Calculated properties

[PW91] zinc blende aluminum arsenide, (110) face, film 14.2 angstroms in thickness: E_surf = 0.73 J/m²
[PET-OMat-S (machine-learned potential)] ordered Zr0.5Ti0.5N (R-3m, No. 166), (10-10) face, film 5.4 angstroms in thickness: E_surf = 2.43 J/m²
[MACE-MPA-0 (machine-learned potential)] GaInPSb (R3m, No. 160), (11-20) face, film 6.4 angstroms in thickness: E_surf = 0.48 J/m²
[PET-OMAD-S (machine-learned potential)] CsKS (F-43m, No. 216), (110) face, film 10.9 angstroms in thickness: E_surf = 0.19 J/m²
[LAK] MgBe2As2 (P-3m1, No. 164), (11-20) face, film 3.8 angstroms in thickness (remark: doubtful: it includes the strain energy of another functional's geometry): E_surf = 0.49 J/m²
[PET-MAD-S 1.6 (machine-learned potential)] dicesium trisulfide (Cs2S3) (Cmc21, No. 36), (100) face, film 11.4 angstroms in thickness: E_surf = 0.20 J/m²
[r2SCAN meta-GGA] ordered Hf0.5Zr0.5O2 (Pmmn, No. 59), (100) face, film 7.1 angstroms in thickness (remark: doubtful: it includes the strain energy of another functional's geometry): E_surf = 1.25 J/m²
[DFT (PBE)] ordered CdS0.5Se0.5 (P3m1, No. 156), (11-20) face, film 6.4 angstroms in thickness: E_surf = 0.28 J/m²